When a junction of two Cu3Au-type Al$_3$Sc(111) electrodes separated by a layer of N with an areal density of 8.1 atoms nm⁻² (stacking from bottom to top, close-packed rows parallel, leads aligned) is calculated with DFT-PBEsol (remark: the same calculation in r2SCAN missed its lab check; an idealized interface; the parted faces rebuild; a lower structure may exist), the work of separation at the weakest cut is 2.76 J/m².

When the Σ3 (11-1)/(-1-15)[1-10] asymmetric tilt grain boundary in fluorite NiSi2 is calculated with RPBE (remark: not checked against measurements; the cut leaves faces that lie above the crystal's plain ones), the W$_{sep}$ is 1.88 J/m².

When the C54 TiSi$_2$(001)/C/C54 TiSi$_2$(001) stack with an interfacial C coverage of 6.8 atoms/nm² (bottom layer first, close-packed atomic rows parallel, lattice parameters ordered a < b < c) is calculated with DFT-PBEsol (remark: the same calculation in r2SCAN missed its lab check; an idealized interface; a lower structure may exist), the work of separation at the weakest cut is 2.46 J/m².

We ran DFT-r2SCAN on the Σ5 (001) twist grain boundary in bcc W (remark: not checked against measurements) and found that its W$_{sep}$ is 5.60 J/m².

When the Σ11 [1-10] (554)_1/(-1-18)_2 asymmetric tilt boundary in an fcc Cu bicrystal is calculated with DFT-PBEsol (remark: not checked against measurements; may depend on the cell's size), the W$_{sep}$ is 2.98 J/m².

We ran DFT-r2SCAN on the (334)[1-10] symmetric tilt grain boundary in MoSi$_2$ with the C11b structure (remark: not checked against measurements) and found that its W$_{sep}$ is 2.94 J/m².

We ran DFT-PBEsol on the Σ43 (335)[1-10] symmetric tilt grain boundary in diamond-cubic C (remark: not checked against measurements) and found that its W$_{sep}$ is 8.52 J/m².

We ran DFT-PBEsol on the Σ41 (338)[1-10] symmetric tilt grain boundary in bcc Mo (remark: not checked against measurements) and found that its W$_{sep}$ is 4.98 J/m².

When the Σ7 (111) twist grain boundary in fcc Al is calculated with DFT-PBEsol (remark: not checked against measurements), the W$_{sep}$ is 1.68 J/m².

We ran DFT-r2SCAN on the Σ3 (110) twist grain boundary in rock-salt HfN (remark: not checked against measurements) and found that its W$_{sep}$ is 3.30 J/m².

When the Σ37 (43-70)[0001] symmetric tilt grain boundary in hcp Ru is calculated with RPBE (remark: not checked against measurements; the work of separation may be too high; may not be converged; may depend on the cell's size), the W$_{sep}$ is 5.06 J/m².

When the Σ3 (112)[1-10] symmetric tilt grain boundary in diamond-cubic Si is calculated with DFT-HSE06 (remark: not checked against measurements; a lower structure may exist), the W$_{sep}$ is 2.97 J/m².

When the Σ43 (335)[1-10] symmetric tilt grain boundary in rock-salt TiC is calculated with DFT-r2SCAN (remark: not checked against measurements), the W$_{sep}$ is 5.06 J/m².

When the (20-25) TB in WC-type MoP is calculated with DFT-r2SCAN (remark: not checked against measurements; a lower structure may exist; may depend on the cell's size), the W$_{sep}$ is 3.41 J/m².

When the Σ55 (9-52)[11-2] symmetric tilt grain boundary in bcc Ta is calculated with DFT-r2SCAN (remark: not checked against measurements; may depend on the cell's size), the W$_{sep}$ is 4.29 J/m².

We ran DFT-PBEsol on the (413) twin interface in beta-tin (remark: not checked against measurements; a lower structure may exist; the work of separation may be too high; may depend on the cell's size) and found that its W$_{sep}$ is 0.94 J/m².

When the (105)[010] symmetric tilt grain boundary in C11b WSi2 is calculated with DFT-r2SCAN (remark: not checked against measurements), the W$_{sep}$ is 3.58 J/m².

When the (30-34) twin boundary in WC-type WC is calculated with DFT-r2SCAN (remark: not checked against measurements; a lower structure may exist), the W$_{sep}$ is 5.29 J/m².

When the Σ5 (210)[001] symmetric tilt grain boundary in CsCl-type IrAl is calculated with RPBE (remark: not checked against measurements), the W$_{sep}$ is 2.88 J/m².

We ran DFT-r2SCAN on the (112) twin grain boundary of β-Ga$_2$O$_3$ (remark: not checked against measurements) and found that its W$_{sep}$ is 1.70 J/m².

When the (41-52) twin boundary in WC-type TaN is calculated with RPBE (remark: not checked against measurements; a lower structure may exist), the W$_{sep}$ is 2.77 J/m².

We ran DFT-r2SCAN on the (223)[1-10] symmetric tilt CSL boundary (Σ = 17) in B1-phase MgO (remark: not checked against measurements) and found that its W$_{sep}$ is 2.87 J/m².

When the Σ15 (5-12)[11-2] symmetric tilt grain boundary in CsCl-type NiAl is calculated with DFT-r2SCAN (remark: not checked against measurements), the W$_{sep}$ is 3.45 J/m².

We ran DFT-r2SCAN on the Σ27 (552)[1-10] symmetric tilt grain boundary in bcc Fe (remark: not checked against measurements; r2SCAN probably overstates its magnetism) and found that its W$_{sep}$ is 3.91 J/m².